Computed values

| Crystal | System | Method | Remark | Bond dissociation energy at 0 K [eV] |
|---|---|---|---|---|
| reaction MoO₂(NH₂)₂(g) → MoO₂(NH₂)(g) + NH₂(g) | - | r2SCAN-D4//ωB97X-D3(BJ) | not checked against measurements | 3.75 |
| Cl atom loss from gaseous GaCl₃(PH₃) to form GaCl₂(PH₃) | - | ωB97M-V//ωB97X-D3(BJ) | not checked against measurements | 4.34 |
| the gas-phase dissociation Hdmap → CH3CH(CH2)OH + NMe2 | parent molecule: 1-dimethylamino-2-propanol | B2GP-PLYP-D3(BJ)//ωB97X-D3(BJ) | not checked against measurements | 3.36 |
| F atom loss from gaseous TiFCl₃ to form TiCl₃ | - | ωB97M-V//ωB97X-D3(BJ) | not checked against measurements | 5.26 |
| gas-phase dissociation In(NHMe)3 → In(NHMe)2 + NHMe | - | B2GP-PLYP-D3(BJ)//ωB97X-D3(BJ) | not checked against measurements | 2.65 |
| gas-phase dissociation Ir(C5Me5)(cod) → Ir(C5Me5) + cod | cod: 1,5-cyclooctadiene | PBE0-D3(BJ)//ωB97X-D3(BJ) | not checked against measurements; a ground state's spin is unsure | 5.28 |
| gas-phase dissociation NMe2Pr → CH2NMe2 + C2H5 | parent molecule: N,N-dimethylpropylamine | r2SCAN-D4//ωB97X-D3(BJ) | not checked against measurements | 2.97 |
| gas-phase dissociation Pt(cod) → Pt + cod | cod: 1,5-cyclooctadiene | B2GP-PLYP-D3(BJ)//ωB97X-D3(BJ) | not checked against measurements; a ground state's spin is unsure | 2.74 |
| the gas-phase dissociation HCNH → HCN + H | parent molecule: iminomethyl radical | r2SCAN-D4//ωB97X-D3(BJ) | not checked against measurements | 1.01 |
| H atom loss from gaseous FeH₂(CO)₄ to form FeH(CO)₄ | - | ωB97M-V//ωB97X-D3(BJ) | not checked against measurements | 2.76 |
| reaction GeH(GeH₃)(g) → GeH(g) + GeH₃(g) | - | r2SCAN-D4//ωB97X-D3(BJ) | not checked against measurements | 2.27 |
| Cl atom loss from gaseous MoO₂Cl(NH₂) to form MoO₂(NH₂) | - | ωB97M-V//ωB97X-D3(BJ) | not checked against measurements | 4.20 |
| reaction AlS(g) → Al(g) + S(g) | - | CCSD(T)//ωB97X-D3(BJ) | not checked against measurements | 4.11 |
| gas-phase dissociation tBu → CMe2 + CH3 | parent molecule: tert-butyl radical | ωB97M-V//ωB97X-D3(BJ) | not checked against measurements; a ground state's spin is unsure | 3.95 |
| reaction SnH(g) → Sn(g) + H(g) | - | ωB97M-V//ωB97X-D3(BJ) | not checked against measurements; an atom's spin-orbit lowering may be too small | 2.55 |
| the gas-phase dissociation TiCp2Cl2 → TiCp2Cl + Cl | - | r2SCAN-D4//ωB97X-D3(BJ) | not checked against measurements | 3.32 |
| the gas-phase dissociation As(OMe)2 → As(OMe) + OCH3 | - | ωB97M-V//ωB97X-D3(BJ) | not checked against measurements | 3.01 |
| gas-phase dissociation mmp → CH3OCH2C(O)CH3 + CH3 | parent molecule: 1-methoxy-2-methyl-2-propoxyl radical | r2SCAN-D4//ωB97X-D3(BJ) | not checked against measurements | 0.25 |
| the gas-phase dissociation BCl3(PMe3) → BCl2(PMe3) + Cl | - | r2SCAN-D4//ωB97X-D3(BJ) | not checked against measurements | 4.49 |
| gas-phase dissociation RhCp(CNMe) → RhCp + CNMe | CNMe: methyl isocyanide | r2SCAN-D4//ωB97X-D3(BJ) | not checked against measurements; a ground state's spin is unsure | 2.27 |
| the gas-phase dissociation AlBr3(PMe3) → AlBr2(PMe3) + Br | - | B2GP-PLYP-D3(BJ)//ωB97X-D3(BJ) | not checked against measurements | 4.54 |
| the gas-phase dissociation SiMe2(NC4H8) → SiMe(NC4H8) + CH3 | ligand: pyrrolidino | CCSD(T)//ωB97X-D3(BJ) | not checked against measurements | 1.98 |
| reaction AlCl₃(CO)(g) → AlCl₃(g) + CO(g) | - | PBE0-D3(BJ)//ωB97X-D3(BJ) | not checked against measurements | 0.56 |
| gas-phase dissociation SnCl2(OtBu) → SnCl2 + OtBu | - | r2SCAN-D4//ωB97X-D3(BJ) | not checked against measurements | 1.45 |